trigonal SnHfS2Se2 (space group P3m1, trigonal), ε = -2.25% along [11-20], all other strain components zero | r2SCAN+D3(BJ) | average nearest-neighbour interatomic distance: 2.587 Å | shortest Hf–neighbor distance in the first coordination shell: 2.534 Å | d_max from Hf to its first coordination shell: 2.674 Å
Fe3CoS2Se2 (space group Pm), -3% uniaxial strain along [100], other dimensions held | PBEsol | average nearest-neighbour interatomic distance: 2.186 Å | shortest Co–neighbor distance in the first coordination shell: 2.183 Å | d_max from Co to its first coordination shell: 2.534 Å